Simulation summary

With r2SCAN+rVV10, we obtain for Na5AgTe3 (space group P3m1) a formation energy of -0.92 eV/atom.
With r2SCAN+rVV10, we obtain for KNbO$_{2}$ (space group P6$_{3}$/mmc) a formation energy of -2.39 eV/atom.
With DFT (r2SCAN), we obtain for CsTi2Cu2As4 (space group C222) a formation energy of -0.55 eV/atom.
Calculations on Mo2BTeSe4 (space group P-3m1) with r2SCAN+D4 yield a formation energy of -0.50 eV/atom.
Calculations on Cs$_{2}$SnTe$_{4}$Zr (space group P2/c) with r2SCAN+rVV10 yield a formation energy of -1.01 eV/atom.
With r2SCAN+rVV10, we obtain for CsHgScSe$_{3}$ (space group Cmcm) a formation energy of -1.32 eV/atom.
With r2SCAN+rVV10, we obtain for C$_{2}$N$_{4}$Si (space group P$\bar{4}$) a formation energy of -0.21 eV/atom.
Calculations on Be$_{4}$Se$_{5}$Zn (space group R3m) with DFT (r2SCAN) yield a formation energy of -0.89 eV/atom.
Calculations on NaTaSi2O7·3H2O (space group P1) with DFT (r2SCAN) yield a formation energy of -2.07 eV/atom.
Calculations on AlInO$_{3}$ (space group P6$_{3}$/mmc) with DFT (r2SCAN) yield a formation energy of -2.55 eV/atom.
Calculations on SrPd2Ge2 (space group I4/mmm) with DFT (r2SCAN) yield a formation energy of -0.73 eV/atom.
Calculations on B$_{4}$KPt$_{6}$ (space group P$\bar{3}$m1) with DFT (r2SCAN) yield a formation energy of -0.27 eV/atom.